{"formula": "rhombohedral ordered Sn0.5Ge0.5S", "sg": "R3m", "case": "temperature: 900, bands: hse06, carriers: holes, doping: 19", "xc": "perturbation theory (r2SCAN)", "ε∞ (AMSET input)": 7.0}
{"formula": "zinc-blende GaSb", "sg": "F-43m", "case": "temperature: 600, bands: hse06, carriers: electrons, doping: 19", "xc": "perturbation theory (r2SCAN)", "ε∞ (AMSET input)": 15.6}